With r²SCAN+rVV10, we obtain for Ba2GeSe2S2 [P21/m] a gap slope with pressure of -97.4 meV/GPa, a calculated gap slope with log volume of 2.86 eV and a hydrostatic bulk modulus of 29.4 GPa.
With r²SCAN+rVV10, we obtain for 2H-WSe2 a gap slope with pressure of -90.2 meV/GPa, a calculated gap slope with log volume of 3.52 eV, a calculated least direct gap slope with log volume of -0.71 eV and a hydrostatic bulk modulus of 39.0 GPa. When WSe2 (P63/mmc) is measured, the bulk modulus is 72 GPa.
With r²SCAN+U+rVV10, we obtain for CoAs4F18 [P21/c] a gap slope with pressure of -21.5 meV/GPa, a calculated gap slope with log volume of 0.43 eV, a calculated least direct gap slope with log volume of 0.43 eV, a log moment slope with log volume of 0.00 and a hydrostatic bulk modulus of 19.9 GPa.
With r²SCAN+rVV10, we obtain for CeTlSe2 [R-3m] a gap slope with pressure of -15.2 meV/GPa, a calculated gap slope with log volume of 0.63 eV, a calculated least direct gap slope with log volume of 0.64 eV, a log moment slope with log volume of 0.07 and a hydrostatic bulk modulus of 41.5 GPa.
With r²SCAN+rVV10, we obtain for cubic antiperovskite Ba3AsN a gap slope with pressure of -52.2 meV/GPa, a calculated gap slope with log volume of 2.31 eV, a calculated least direct gap slope with log volume of 2.31 eV and a hydrostatic bulk modulus of 44.3 GPa.
With r2SCAN meta-GGA, we obtain for ScCuCaSe3 [P21/m] a gap slope with pressure of -17.6 meV/GPa, a calculated gap slope with log volume of 1.00 eV, a calculated least direct gap slope with log volume of 0.40 eV and a hydrostatic bulk modulus of 56.9 GPa.
With r²SCAN+rVV10, we obtain for C32H30Ag2N4O8 [P-1] a gap slope with pressure of -15.9 meV/GPa, a calculated gap slope with log volume of 0.29 eV, a calculated least direct gap slope with log volume of 0.44 eV and a hydrostatic bulk modulus of 18.3 GPa.
Calculations on ScLaSrO4 [Cmc21] with r2SCAN meta-GGA yield a gap slope with pressure of 1.0 meV/GPa, a calculated gap slope with log volume of -0.13 eV, a calculated least direct gap slope with log volume of -0.13 eV and a hydrostatic bulk modulus of 128 GPa.
With r²SCAN+U, we obtain for CrScTeO6 [P-31c] a gap slope with pressure of 10.8 meV/GPa, a calculated gap slope with log volume of -1.88 eV, a calculated least direct gap slope with log volume of -1.97 eV, a log moment slope with log volume of 0.12 and a hydrostatic bulk modulus of 174 GPa.
With r2SCAN meta-GGA, we obtain for K3HoV2O8 [P-3m1] (remark: 4f levels left out) a gap slope with pressure of 8.4 meV/GPa, a calculated gap slope with log volume of -0.42 eV, a calculated least direct gap slope with log volume of -0.40 eV and a hydrostatic bulk modulus of 49.4 GPa.
Calculations on Au3Pr3Sb4 [I-43d] with r²SCAN+rVV10 (remark: 4f levels left out) yield a gap slope with pressure of -3.0 meV/GPa, a calculated gap slope with log volume of 0.26 eV, a calculated least direct gap slope with log volume of -1.43 eV and a hydrostatic bulk modulus of 85.4 GPa.
Calculations on AgB2S4O16 [P-1] with r2SCAN meta-GGA yield a gap slope with pressure of 41.5 meV/GPa, a calculated gap slope with log volume of -0.84 eV, a calculated least direct gap slope with log volume of -1.45 eV and a hydrostatic bulk modulus of 20.3 GPa.
With r²SCAN+U, we obtain for NaMnVO4 [Pnma] a gap slope with pressure of -41.9 meV/GPa, a calculated gap slope with log volume of 3.59 eV, a calculated least direct gap slope with log volume of 3.70 eV, a log moment slope with log volume of 0.10 and a hydrostatic bulk modulus of 85.6 GPa.
With r²SCAN+U, we obtain for AgNiO5As [P-1] a gap slope with pressure of 3.3 meV/GPa, a calculated gap slope with log volume of -0.22 eV, a calculated least direct gap slope with log volume of -0.40 eV, a log moment slope with log volume of 0.41 and a hydrostatic bulk modulus of 66.0 GPa.
With r2SCAN meta-GGA, we obtain for KZn4SbO7 [P63mc] a gap slope with pressure of 36.7 meV/GPa, a calculated gap slope with log volume of -5.45 eV, a calculated least direct gap slope with log volume of -5.44 eV and a hydrostatic bulk modulus of 149 GPa.
With r2SCAN meta-GGA, we obtain for PtCa8N4 [F-43m] a gap slope with pressure of -7.3 meV/GPa, a calculated gap slope with log volume of 0.39 eV, a calculated least direct gap slope with log volume of 0.87 eV and a hydrostatic bulk modulus of 53.1 GPa.